DFT results

crystal & symmetry & system & functional & result \\
\hline
LiZn$_2$GaS$_4$ & I-42m & zinc-site cadmium, 1 in 8 & r²SCAN & calculated widest gap near the Fermi level 3.013 eV; calculated gap between filled and empty levels 3.013 eV \\
dinickel germanide & P6$_3$/mmc & germanium-site molybdenum, 8.33% Mo & GGA-PBEsol & density of states within about 0.4 eV of the Fermi level 0.616 states/eV per atom \\
BaMgAuZn & R3m & - & GGA-PBEsol & formation energy -0.4 eV/atom \\
Sc$_5$Pd$_4$Zn & P4/mmm & - & GGA-PBEsol & density of states within about 0.4 eV of the Fermi level 0.756 states/eV per atom \\